Calculations on FrAs4O6I (space group P6/mmm) with r2SCAN+rVV10 yield an effective mass of electrons of 0.41 m₀.
Calculations on Np2MnTl2S6 (space group C2/m) with r2SCAN+rVV10 yield an effective mass of electrons of 18.00 m₀.
Calculations on Ag2TeS (space group P21) with r²SCAN yield an effective mass of electrons of 0.37 m₀.
Calculations on ordered Rb0.375K0.625Cl (space group R-3m) with r2SCAN+rVV10 yield an effective mass of electrons of 0.45 m₀.
With r²SCAN, we obtain for CuLiNa2F6 (space group P21/c) an effective mass of electrons of 32.00 m₀.
With r²SCAN, we obtain for MnBa4N4 (space group P-1) an effective mass of electrons of 0.92 m₀.
Calculations on ordered Mg0.2Zn0.8S (space group P3m1) with r²SCAN yield an effective mass of electrons of 0.22 m₀.
With r2SCAN+rVV10, we obtain for ZrSrK2Te4 (space group P2/m) an effective mass of electrons of 0.56 m₀.
With r²SCAN, we obtain for AcRhB2O6 (space group R-3) an effective mass of electrons of 2.00 m₀.
With r2SCAN+rVV10, we obtain for HgNa2K2As2 (space group R-3m) an effective mass of electrons of 0.27 m₀.
Calculations on scandium tantalate (space group Pnc2) with r²SCAN yield an effective mass of electrons of 1.60 m₀.
With r²SCAN, we obtain for Hg3AsS4Cl (space group P63mc) an effective mass of electrons of 0.38 m₀.
Calculations on BaAgTlF6 (space group P312) with r²SCAN yield an effective mass of electrons of 0.77 m₀.
With r2SCAN+rVV10, we obtain for Ca6As2PI3 (space group C2/m) an effective mass of electrons of 0.45 m₀.
Calculations on RuNaKO4 (space group P21/m) with r²SCAN yield an effective mass of electrons of 26.00 m₀.
Calculations on chromium(III) sulfide (space group P-3) with r²SCAN yield an effective mass of electrons of 0.80 m₀.
With r²SCAN, we obtain for Be3ErP3 (space group R-3) an effective mass of electrons of 0.44 m₀.
Calculations on CuRb2BrF6 (space group I4/mmm) with r²SCAN yield an effective mass of electrons of 1.20 m₀.
With r²SCAN, we obtain for Li2ZnC2O6 (space group R-3) an effective mass of electrons of 0.84 m₀.
Calculations on Ti2S3 (space group C2/m) with HSE06 yield an effective mass of electrons of 0.59 m₀.
With r²SCAN, we obtain for silver phosphate (space group R3c) an effective mass of electrons of 0.55 m₀.
With r2SCAN+rVV10, we obtain for Ca4Te3Br2 (space group C2/m) an effective mass of electrons of 0.55 m₀.
Calculations on strontium niobium oxynitride (space group P42/mcm) with r²SCAN yield an effective mass of electrons of 0.40 m₀.
Calculations on Ru2Ge3 (space group P-4c2) with r²SCAN yield an effective mass of electrons of 2.20 m₀.
With r2SCAN+rVV10, we obtain for SnTlCsBr6 (space group P312) an effective mass of electrons of 1.90 m₀.
With r²SCAN, we obtain for SnLiNaO3 (space group C2/m) an effective mass of electrons of 0.40 m₀.
Calculations on zinc indium selenide (space group R3m) with r2SCAN+rVV10 yield an effective mass of electrons of 0.11 m₀.
Calculations on barium metaniobate (space group C2/m) with r²SCAN yield an effective mass of electrons of 1.20 m₀.
Calculations on Mg3HgO4 (space group Pmn21) with r²SCAN yield an effective mass of electrons of 0.34 m₀.
With r²SCAN, we obtain for Re2MgBa4O12 (space group R3m) an effective mass of electrons of 2.30 m₀.
Calculations on TbCl2F (space group C2/c) with r²SCAN yield an effective mass of electrons of 2.00 m₀.
With r²SCAN, we obtain for HgTeF6 (space group P-31c) an effective mass of electrons of 0.72 m₀.